Simulation summary

| Compound | Symmetry | Method | Result |
|---|---|---|---|
| tetragonal SrPd2SnAs | P4/nmm, tetragonal | r2SCAN meta-GGA | electrons per atom (filled shells, Pd 4d) 9.3; band centre from the Fermi level (filled shells, Pd 4d) -3.33 eV; electrons per atom (filled shells, Sn 5s) 1.5; band centre from the Fermi level (filled shells, Sn 5s) -7.56 eV; electrons per atom (filled shells, Sn 5p) 3.0; band centre from the Fermi level (filled shells, Sn 5p) -2.69 eV |
| orthorhombic SRO | C222_1, orthorhombic | r2SCAN meta-GGA | electrons per atom (filled shells, Ru 4d) 6.0; band centre from the Fermi level (filled shells, Ru 4d) -4.19 eV; electrons per atom (filled shells, O 2p) 5.0; band centre from the Fermi level (filled shells, O 2p) -4.47 eV |
| orthorhombic NpFeC2 | Amm2, orthorhombic | r2SCAN meta-GGA | electrons per atom (filled shells, Np 6d) 2.3; band centre from the Fermi level (filled shells, Np 6d) -3.97 eV; electrons per atom (filled shells, Np 5f) 4.0; band centre from the Fermi level (filled shells, Np 5f) -1.05 eV; electrons per atom (filled shells, Fe 3d) 6.6; band centre from the Fermi level (filled shells, Fe 3d) -2.57 eV |
| rhombohedral CaSeF6 | R-3, rhombohedral | r2SCAN meta-GGA | electrons per atom (filled shells, Se 4p) 1.6; band centre from the valence band top (filled shells, Se 4p) -6.33 eV; electrons per atom (filled shells, F 2p) 5.5; band centre from the valence band top (filled shells, F 2p) -3.23 eV |
| trirutile-type lithium hexafluorogermanate | - | r2SCAN meta-GGA | electrons per atom (filled shells, Ge 4s) 0.5; band centre from the valence band top (filled shells, Ge 4s) -6.61 eV; electrons per atom (filled shells, Ge 4p) 0.7; band centre from the valence band top (filled shells, Ge 4p) -3.89 eV; electrons per atom (filled shells, F 2p) 5.6; band centre from the valence band top (filled shells, F 2p) -1.76 eV |
| hexagonal CaSc2Ga6 | P6/mmm, hexagonal | r2SCAN meta-GGA | electrons per atom (filled shells, Sc 3d) 1.9; band centre from the Fermi level (filled shells, Sc 3d) -1.77 eV; electrons per atom (filled shells, Ga 4s) 1.0; band centre from the Fermi level (filled shells, Ga 4s) -7.33 eV; electrons per atom (filled shells, Ga 4p) 2.4; band centre from the Fermi level (filled shells, Ga 4p) -3.33 eV |
| RbCdI3·H2O | Cc | r2SCAN+rVV10 | electrons per atom (filled shells, H 1s) 0.4; band centre from the valence band top (filled shells, H 1s) -7.39 eV; electrons per atom (filled shells, I 5p) 5.6; band centre from the valence band top (filled shells, I 5p) -1.04 eV |
| monoclinic Cs3Pb2NpSe6 | C2/m, monoclinic | r2SCAN+rVV10 | electrons per atom (filled shells, Np 5f) 3.9; band centre from the Fermi level (filled shells, Np 5f) -0.80 eV; electrons per atom (filled shells, Se 4p) 4.7; band centre from the Fermi level (filled shells, Se 4p) -1.62 eV |
| monoclinic C20H15NS | P2_1, monoclinic | r2SCAN+rVV10 | electrons per atom (filled shells, S 3p) 3.8; band centre from the valence band top (filled shells, S 3p) -3.82 eV |
| tetragonal Sr2Au4Ge3As | P-4m2, tetragonal | r2SCAN meta-GGA | electrons per atom (filled shells, Au 5d) 9.6; band centre from the Fermi level (filled shells, Au 5d) -5.07 eV; electrons per atom (filled shells, Ge 4s) 1.7; band centre from the Fermi level (filled shells, Ge 4s) -8.54 eV; electrons per atom (filled shells, Ge 4p) 3.2; band centre from the Fermi level (filled shells, Ge 4p) -3.20 eV |
| tetragonal Au3GaSn2 | I4/mmm, tetragonal | r2SCAN meta-GGA | electrons per atom (filled shells, Au 5d) 9.6; band centre from the Fermi level (filled shells, Au 5d) -4.90 eV; electrons per atom (filled shells, Ga 4s) 1.6; band centre from the Fermi level (filled shells, Ga 4s) -5.78 eV; electrons per atom (filled shells, Ga 4p) 1.9; band centre from the Fermi level (filled shells, Ga 4p) -3.75 eV |
| tetragonal YIr2P | I4_1/amd, tetragonal | r2SCAN meta-GGA | electrons per atom (filled shells, Y 4d) 2.1; band centre from the Fermi level (filled shells, Y 4d) -3.36 eV; electrons per atom (filled shells, Ir 5d) 7.9; band centre from the Fermi level (filled shells, Ir 5d) -3.67 eV; electrons per atom (filled shells, P 3p) 3.5; band centre from the Fermi level (filled shells, P 3p) -6.18 eV |
| Pd4Sn3Ge | Pm | r2SCAN meta-GGA | electrons per atom (filled shells, Ge 4s) 1.5; band centre from the Fermi level (filled shells, Ge 4s) -8.68 eV; electrons per atom (filled shells, Ge 4p) 2.6; band centre from the Fermi level (filled shells, Ge 4p) -3.63 eV |
| tetragonal LaCo2GeB | I4mm, tetragonal | r2SCAN meta-GGA | electrons per atom (filled shells, Ge 4s) 1.4; band centre from the Fermi level (filled shells, Ge 4s) -9.16 eV; electrons per atom (filled shells, Ge 4p) 2.9; band centre from the Fermi level (filled shells, Ge 4p) -3.22 eV; electrons per atom (filled shells, B 2p) 2.5; band centre from the Fermi level (filled shells, B 2p) -3.28 eV |
| Y3CuTe2 | C2/m | r2SCAN+rVV10 | electrons per atom (filled shells, Te 5p) 4.5; band centre from the Fermi level (filled shells, Te 5p) -3.93 eV |
| Ba3Mg2In | Cmmm | r2SCAN meta-GGA | electrons per atom (filled shells, Ba 5p) 6.0; band centre from the Fermi level (filled shells, Ba 5p) -14.19 eV; electrons per atom (filled shells, In 5s) 1.7; band centre from the Fermi level (filled shells, In 5s) -4.96 eV; electrons per atom (filled shells, In 5p) 3.1; band centre from the Fermi level (filled shells, In 5p) -0.89 eV |
| Zr2NbTe4 | C2/m | r2SCAN+rVV10 | electrons per atom (filled shells, Zr 4d) 3.1; band centre from the Fermi level (filled shells, Zr 4d) -2.54 eV; electrons per atom (filled shells, Nb 4d) 4.4; band centre from the Fermi level (filled shells, Nb 4d) -2.23 eV; electrons per atom (filled shells, Te 5s) 1.7; band centre from the Fermi level (filled shells, Te 5s) -11.91 eV |
| trigonal Ag2GaAlO4 | P-3m1, trigonal | r2SCAN meta-GGA | electrons per atom (filled shells, Ag 4d) 9.7; band centre from the valence band top (filled shells, Ag 4d) -3.30 eV; electrons per atom (filled shells, Ga 4s) 0.5; band centre from the valence band top (filled shells, Ga 4s) -6.49 eV; electrons per atom (filled shells, Ga 4p) 0.7; band centre from the valence band top (filled shells, Ga 4p) -4.51 eV |
| La2Cu5Ge3 | Ibam | r2SCAN meta-GGA | electrons per atom (filled shells, Ge 4s) 1.5; band centre from the Fermi level (filled shells, Ge 4s) -8.64 eV; electrons per atom (filled shells, Ge 4p) 3.3; band centre from the Fermi level (filled shells, Ge 4p) -2.82 eV |
| monoclinic Sc2Ir2Ga3 | C2/m, monoclinic | r2SCAN meta-GGA | electrons per atom (filled shells, Ga 4p) 2.3; band centre from the Fermi level (filled shells, Ga 4p) -3.64 eV |
| rhombohedral ScPd4Zn3 | R-3m, rhombohedral | r2SCAN meta-GGA | electrons per atom (filled shells, Sc 3d) 1.8; band centre from the Fermi level (filled shells, Sc 3d) -2.98 eV; electrons per atom (filled shells, Pd 4d) 9.5; band centre from the Fermi level (filled shells, Pd 4d) -3.43 eV; electrons per atom (filled shells, Zn 3d) 10; band centre from the Fermi level (filled shells, Zn 3d) -7.42 eV |
| monoclinic Pt2Te3Se | C2/m, monoclinic | r2SCAN+rVV10 | electrons per atom (filled shells, Se 4p) 4.4; band centre from the Fermi level (filled shells, Se 4p) -3.90 eV |
| Ba2RhAg | Amm2 | r2SCAN meta-GGA | electrons per atom (filled shells, Ba 5p) 6.0; band centre from the Fermi level (filled shells, Ba 5p) -13.79 eV; electrons per atom (filled shells, Rh 4d) 9.0; band centre from the Fermi level (filled shells, Rh 4d) -1.12 eV; electrons per atom (filled shells, Ag 4d) 9.9; band centre from the Fermi level (filled shells, Ag 4d) -4.88 eV |
| 12R-lead diiodide | R-3m, rhombohedral | r2SCAN+rVV10 | electrons per atom (filled shells, Pb 6s) 2.0; band centre from the valence band top (filled shells, Pb 6s) -6.92 eV; electrons per atom (filled shells, Pb 6p) 1.6; electrons per atom (filled shells, I 5p) 5.3; band centre from the valence band top (filled shells, I 5p) -1.56 eV |
| cubic MgZrRhPt | F-43m, cubic | r2SCAN meta-GGA | electrons per atom (filled shells, Zr 4d) 3.0; band centre from the Fermi level (filled shells, Zr 4d) -3.26 eV; electrons per atom (filled shells, Rh 4d) 8.6; band centre from the Fermi level (filled shells, Rh 4d) -2.69 eV; electrons per atom (filled shells, Pt 5d) 9.0; band centre from the Fermi level (filled shells, Pt 5d) -4.13 eV |
| Nb5ZnSb2 | I4/mcm | r2SCAN meta-GGA | electrons per atom (filled shells, Sb 5p) 3.4; band centre from the Fermi level (filled shells, Sb 5p) -4.28 eV |
| tetragonal Eu2Sc2Sn2O | I4/mmm, tetragonal | r2SCAN meta-GGA | electrons per atom (filled shells, Eu 5d) 1.5; band centre from the Fermi level (filled shells, Eu 5d) -2.82 eV; electrons per atom (filled shells, Eu 4f) 6.9; band centre from the Fermi level (filled shells, Eu 4f) -0.41 eV; electrons per atom (filled shells, Sc 3d) 1.6; band centre from the Fermi level (filled shells, Sc 3d) -2.69 eV |
| trigonal KCrTeO6 | P312, trigonal | r2SCAN meta-GGA | electrons per atom (filled shells, Te 5p) 1.2; band centre from the valence band top (filled shells, Te 5p) -5.65 eV; electrons per atom (filled shells, O 2p) 4.9; band centre from the valence band top (filled shells, O 2p) -2.84 eV |
| trigonal Gd2H2IBr3 | P3m1, trigonal | r2SCAN+rVV10 | electrons per atom (filled shells, Gd 5d) 1.9; electrons per atom (filled shells, Gd 4f) 7.1; band centre from the valence band top (filled shells, Gd 4f) -4.09 eV; electrons per atom (filled shells, H 1s) 1.2; band centre from the valence band top (filled shells, H 1s) -2.40 eV; electrons per atom (filled shells, I 5p) 5.2 |
| monoclinic CaCo2(PO4)2 | C2/c, monoclinic | r2SCAN+U | electrons per atom (filled shells, Co 3d) 7.2; band centre from the valence band top (filled shells, Co 3d) -2.64 eV; electrons per atom (filled shells, P 3p) 1.0; band centre from the valence band top (filled shells, P 3p) -5.76 eV; electrons per atom (filled shells, O 2p) 5.1; band centre from the valence band top (filled shells, O 2p) -3.56 eV |
| Ta2Nb4Ga3C3 | C2/c | r2SCAN meta-GGA | electrons per atom (filled shells, Ga 4p) 2.2; band centre from the Fermi level (filled shells, Ga 4p) -3.17 eV; electrons per atom (filled shells, C 2p) 3.2; band centre from the Fermi level (filled shells, C 2p) -4.96 eV |
| tetragonal LaAgTa2O7 | I-4m2, tetragonal | r2SCAN meta-GGA | electrons per atom (filled shells, Ag 4d) 9.9; band centre from the valence band top (filled shells, Ag 4d) -0.92 eV; electrons per atom (filled shells, La 5d) 1.1; band centre from the valence band top (filled shells, La 5d) -3.72 eV; electrons per atom (filled shells, La 4f) 0.2; band centre from the valence band top (filled shells, La 4f) -2.63 eV |